We ran MACE-MPA-0 (machine-learned potential) on a neutral O vacancy (V(O)) (4-fold site) in Li₂HfTeO₆ in R3, rhombohedral (70-atom cell, from the pure elements) and found that its defect formation enthalpy ΔH_f is 2.91 eV.
When substitutional Rh on the Ag site (Rh(Ag)) in α′-Ag₃In in Pm3̄m, cubic (1 in 24) is calculated with PET-OMat-S (machine-learned potential), the substitution energy E_sub is -0.17 eV.